Simulation summary

With DFT (r2SCAN), we obtain for Ca4MgAl2 (R-3m) a calculated band-gap energy of 0.00 eV. Calculations on Sc4SnGeC (Cmcm) with DFT (r2SCAN) yield a heat of formation of -0.86 eV/atom. Calculations on YRh3Si7 (R-3c) with DFT (r2SCAN) yield a shear modulus G of 110 GPa, a Young's modulus of elasticity of 271 GPa, a Poisson's ratio of 0.23, a ρ_calc of 5.97 g/cm³, a bulk modulus of elasticity of 167 GPa and a universal anisotropy factor A_U of 0.02. Calculations on LiSr2Si3 (Fddd) with DFT (r2SCAN) yield a K_0 of 48 GPa. With hybrid DFT (HSE06), we obtain for CaIrF6·2H2O (P21/c) a calculated minimum vertical gap between the valence and conduction bands of 2.21 eV. Calculations on BaSrAg2P2 (P-3m1) with r2SCAN+rVV10 yield a K_0 of 62 GPa. Calculations on HgV2Cl4 (C2/m) with hybrid DFT (HSE06) yield a largest absolute integrated magnetization in any V atomic sphere of 2.48 μB. With r2SCAN shifted to the HSE06 gap, we obtain for BaAlF5 (barium pentafluoroaluminate) (C2/c) a refractive index at 589 nm in a direction 4° from the a axis of 1.45, an index of refraction for b-polarized light (589 nm) of 1.45 and a refractive index at 589 nm nearly normal to the ab plane of 1.48. With r2SCAN+U, we obtain for NaBaVF6 (P312) a separation of the two highest valence bands in the VBM spin channel of 0.00 eV. Calculations on Gd3TaO7 (Pnma) with DFT (r2SCAN) yield an elastic stiffness C44 of 73.8 GPa, an elastic stiffness C55 of 74.1 GPa and an elastic stiffness C66 of 108 GPa. Calculations on Sr2Au5Sn3 (Ibam) with DFT (r2SCAN) yield an average Bader volume of Sr of 20.1 Å³, an average Bader volume of Au of 27.2 Å³ and an average Bader volume of Sn of 23.0 Å³. Calculations on K4CeAc3S8 (R-3m) with r2SCAN+rVV10 yield a cerium site moment of 1.00 μB. With DFT (r2SCAN), we obtain for Y2MgPt3Ga4 (P-4m2) a free-carrier plasma energy without interband screening of 4.88 eV, a lowest unscreened intraband plasma energy over electric-field directions of 2.78 eV, a lowest bulk plasmon energy of 14.57 eV, a plasmonic figure of merit −ε′/ε″ at 633 nm of 0.77, a solar absorptivity of the opaque material of 36 % and a visible light transmittance of a 10 nm film of 39 %. Calculations on La2Ta2O7F2 (C2/m) with DFT (r2SCAN) yield a hole effective mass along b of 1.2 mₑ and an effective mass of holes in the a direction of 2.8 mₑ. Calculations on Sr3Hf2O7 (Ccce) with DFT (r2SCAN) yield an effective mass of electrons of 0.79 mₑ. Calculations on CsCeCoSe3 (Cmcm) with r2SCAN+rVV10 yield a barycentre of the filled part of the Co 3d band referenced to the Fermi energy of -2.87 eV, a Se 4p orbital occupancy per atom of 4.7 and a barycentre of the filled part of the Se 4p band referenced to the Fermi energy of -2.76 eV.